Computed values

SevenNet-l3i5 (machine-learned potential) run on MgTiIrGa (space group F-43m) finished: frequency of the lowest Γ-point optical mode (negative values denote imaginary frequencies) = 127.8 cm^-1
r²SCAN run on Sc2CuZn3 (space group R-3m) finished: density = 6.027 g/cc, mean nearest-neighbor separation = 2.718 Å, length of lattice vector a = 5.148 Å, c = 12.59 Å, Cu-site bond length averaged over the 6 nearest neighbours = 2.571 Å